ScPtCu [Cmcm, orthorhombic] by r2SCAN => width of hyperbolic range 0.00 eV, mean interband ε2 from 800 to 2500 nm 45
alpha-YbPdSn by r2SCAN => width of hyperbolic range 0.00 eV, mean interband ε2 from 800 to 2500 nm 33
Y3Mg3PtCuAg [P-6, hexagonal] by r2SCAN => width of hyperbolic range 0.00 eV, mean interband ε2 from 800 to 2500 nm 39
Pd2Te3 [R-3c, rhombohedral] by r2SCAN+rVV10 => width of hyperbolic range 0.00 eV, mean interband ε2 from 800 to 2500 nm 41
V2CoNi [P4/mmm, tetragonal] by r2SCAN => width of hyperbolic range 0.00 eV, mean interband ε2 from 800 to 2500 nm 46
MgNi2PdN [P4/mmm] by r2SCAN => width of hyperbolic range 0.00 eV, mean interband ε2 from 800 to 2500 nm 23
Mg14GaSn [Amm2, orthorhombic] by r2SCAN => width of hyperbolic range 0.00 eV, mean interband ε2 from 800 to 2500 nm 92
La2YPd2 [P4/mbm, tetragonal] by r2SCAN => width of hyperbolic range 0.00 eV, mean interband ε2 from 800 to 2500 nm 42
LaPd4GaAl2 [R-3m, rhombohedral] by r2SCAN => width of hyperbolic range 0.00 eV, mean interband ε2 from 800 to 2500 nm 39
Zr4AuC2S [P-6m2, hexagonal] by r2SCAN => width of hyperbolic range 0.00 eV, mean interband ε2 from 800 to 2500 nm 35
CaMgAu2 [R-3m, rhombohedral] by r2SCAN => width of hyperbolic range 0.00 eV, mean interband ε2 from 800 to 2500 nm 20
Zr4CoSi [P4/mcc, tetragonal] by r2SCAN => width of hyperbolic range 0.00 eV, mean interband ε2 from 800 to 2500 nm 47
YbPtSi [Pnma] by r2SCAN => width of hyperbolic range 0.00 eV, mean interband ε2 from 800 to 2500 nm 40
triiron silicide (Fe3Si) [Immm, orthorhombic] by r2SCAN => width of hyperbolic range 0.00 eV, mean interband ε2 from 800 to 2500 nm 30
CaPt4B [P6/mmm, hexagonal] by r2SCAN => width of hyperbolic range 0.00 eV, mean interband ε2 from 800 to 2500 nm 38
Mg5Zn4 [P63/mcm, hexagonal] by r2SCAN => width of hyperbolic range 0.00 eV, mean interband ε2 from 800 to 2500 nm 78
CaPtGe3 [I4mm] by r2SCAN => width of hyperbolic range 0.00 eV, mean interband ε2 from 800 to 2500 nm 35
LaCu2Ag [Cmcm] by r2SCAN => width of hyperbolic range 0.00 eV, mean interband ε2 from 800 to 2500 nm 46
Y2Ni3RuSi4 [P-4m2] by r2SCAN => width of hyperbolic range 0.00 eV, mean interband ε2 from 800 to 2500 nm 35
Sc6Pd5Cu [Immm, orthorhombic] by r2SCAN => width of hyperbolic range 0.00 eV, mean interband ε2 from 800 to 2500 nm 12
Y3PtCu3 [Imm2, orthorhombic] by r2SCAN => width of hyperbolic range 0.00 eV, mean interband ε2 from 800 to 2500 nm 42
SrAuZn2In [Imm2, orthorhombic] by r2SCAN => width of hyperbolic range 0.00 eV, mean interband ε2 from 800 to 2500 nm 29
CaMg9Au3 [C2/m, monoclinic] by r2SCAN => width of hyperbolic range 0.00 eV, mean interband ε2 from 800 to 2500 nm 51
Ir2PtZn8 [Cmmm, orthorhombic] by r2SCAN => width of hyperbolic range 0.00 eV, mean interband ε2 from 800 to 2500 nm 41